DFT results

TlCd2AuS4 (space group I4/m) by DFT-HSE06 -> calculated band gap 1.17 eV
Fe3N3H2 (space group P-1) by DFT-r2SCAN -> average volume per atom 10.5 Å^3/atom
YMn3B2 (space group P6/mmm), (30-31) surface by DFT-r2SCAN -> surface energy σ 2.10 J m-2
YBiFeMoO7 (space group Cc), (110) surface plane by r2SCAN+rVV10 -> surface energy σ 0.95 J m-2
Nb2CoPd9 (space group I4/mmm), double counting: fixed, bands: r2scan, kelvin: 600 by r2SCAN+DMFT at 600 K with a fixed double counting, paramagnetic -> calculated paramagnetic-phase band gap from dynamical mean-field theory 0.0 eV, largest long-lived local moment along one axis in paramagnetic DMFT 1.81 Bohr magnetons, largest instantaneous local magnetic moment along one axis from DMFT 1.93 Bohr magnetons
CsSr4YAs4 (space group C2/m) by DFT-r2SCAN -> average volume per atom 33.0 Å^3/atom
NbIn5Al (space group P4/mmm) by DFT-r2SCAN -> average volume per atom 23.9 Å^3/atom
Ga2MoO6 (space group P21/c) by r2SCAN+rVV10 -> E_f -2.12 eV per atom
Sn3Ge (space group Pmma), (001) surface plane by DFT-r2SCAN -> electron work function 4.33 eV
Ga2TiO2 (space group P21212) by DFT-r2SCAN (remark: the magnetic order is undecided) -> magnetic moment per atom 0.07 μ_B/atom
Ca2MoCu (space group Pmma) by DFT-r2SCAN -> crystallographic density D_x 3.61 g/cm³, cohesive energy 3.41 eV per atom
InRuO3 (space group P-1), NM calculation by DFT-r2SCAN -> crystallographic density D_x 7.49 g/cm³, cohesive energy 4.71 eV per atom